Formula	Case	Functional	Result
gaseous TiCl3(acac)⁻	doublet, anion of: (acetylacetonato)trichlorotitanium	ωB97X-D3(BJ)	shortest central atom–ligand distance d(Ti–Cl) 2.307 Å; largest Ti–Cl separation between centre and ligand 2.350 Å; shortest central atom–ligand distance d(Ti–O) 1.994 Å; largest Ti–O separation between centre and ligand 2.127 Å; smallest chlorine–titanium–chlorine angle 96 °; widest Cl–Ti–Cl angle 123 °
gaseous TiCl4(NCMe)⁺	doublet, cation of: (acetonitrile)tetrachlorotitanium	ωB97X-D3(BJ)	shortest central atom–ligand distance d(Ti–Cl) 2.120 Å; largest Ti–Cl separation between centre and ligand 2.322 Å; Ti–N distance 2.102 Å; smallest chlorine–titanium–chlorine angle 66 °; widest Cl–Ti–Cl angle 125 °; Cl-Ti-N bond angle (min.) 84 °
gaseous TiCl4(CO)⁻	doublet, anion of: carbonyltetrachlorotitanium	ωB97X-D3(BJ)	shortest central atom–ligand distance d(Ti–Cl) 2.299 Å; largest Ti–Cl separation between centre and ligand 2.311 Å; Ti–C distance 2.359 Å; C-Ti-Cl bond angle (min.) 78 °; ∠(C–Ti–Cl)_max 175 °; smallest chlorine–titanium–chlorine angle 97 °
gaseous TiCl4(OMe2)	name: tetrachloro(dimethyl ether)titanium	ωB97X-D3(BJ)	shortest central atom–ligand distance d(Ti–Cl) 2.190 Å; largest Ti–Cl separation between centre and ligand 2.207 Å; Ti–O distance 2.300 Å; smallest chlorine–titanium–chlorine angle 96 °; widest Cl–Ti–Cl angle 120 °; Cl-Ti-O bond angle (min.) 81 °
gaseous TiCl4(AsH3)⁺	doublet, cation of: (arsine)tetrachlorotitanium	ωB97X-D3(BJ)	shortest central atom–ligand distance d(Ti–Cl) 2.115 Å; largest Ti–Cl separation between centre and ligand 2.177 Å; Ti–As distance 3.103 Å; As-Ti-Cl bond angle (min.) 69 °; ∠(As–Ti–Cl)_max 180 °; smallest chlorine–titanium–chlorine angle 108 °
gaseous TiCl4(NH3)⁻	doublet, anion of: amminetetrachlorotitanium	ωB97X-D3(BJ)	shortest central atom–ligand distance d(Ti–Cl) 2.320 Å; largest Ti–Cl separation between centre and ligand 2.333 Å; Ti–N distance 2.278 Å; smallest chlorine–titanium–chlorine angle 96 °; widest Cl–Ti–Cl angle 121 °; Cl-Ti-N bond angle (min.) 81 °
gaseous TiCl4(AsH3)⁻	doublet, anion of: (arsine)tetrachlorotitanium	ωB97X-D3(BJ)	shortest central atom–ligand distance d(Ti–Cl) 2.303 Å; largest Ti–Cl separation between centre and ligand 2.317 Å; Ti–As distance 2.734 Å; As-Ti-Cl bond angle (min.) 79 °; ∠(As–Ti–Cl)_max 176 °; smallest chlorine–titanium–chlorine angle 97 °
gaseous TiCl2(NH3)	name: amminedichlorotitanium	ωB97X-D3(BJ)	shortest central atom–ligand distance d(Ti–Cl) 2.282 Å; largest Ti–Cl separation between centre and ligand 2.293 Å; Ti–N distance 2.213 Å; θ(Cl–Ti–Cl) 156 °; Cl-Ti-N bond angle (min.) 96 °; ∠(Cl–Ti–N)_max 108 °